First-principles data

compound & space group & system & method & remark & result \\
\hline
Mo$_3$ZrS$_8$ & Imm2, No. 44 & (010) in-plane biaxial strain of +2%, no out-of-plane cell relaxation & r2SCAN+D3(BJ) & doubtful: the average over energy may be far from the value at the Fermi level itself, and can even change the other way & mean density of states in a window of roughly ±0.4 eV centred on E$_F$ 0.283 states/eV per atom \\
MgCd2ZnTe4 & P-42m & - & GAM & doubtful & static dielectric constant 12 \\